the Ba₃Si₄P₆(101̄) surface (P2₁/m, monoclinic) was studied in r2SCAN, where its ionization energy equals 2.67 eV. Within r2SCAN, the TaB(111) surface (Cmcm, orthorhombic) (remark: on (111), C next to Ta, H to B and Ta) is found to have a CH₄ dissociation barrier relative to the adsorbed molecule at the r2SCAN level of 0.79 eV, a dissociative adsorption barrier of gas-phase CH₄ (r2SCAN) of 0.509 eV, a r2SCAN energy of CH₄ fragments coadsorbed on neighboring sites of -0.07 eV and a r²SCAN transition state energy for dissociative chemisorption of CH₄ of 0.51 eV. Within r²SCANh, ordered Mg₀.₅Hg₀.₅SiAs₂ (I4̄, tetragonal) is found to have a calculated band gap of 1.64 eV. Within r2SCAN, the Pd₁₂PtCu₆(325̄1) surface (R3̄, rhombohedral) is found to have a surface energy σ of 1.55 J m-2.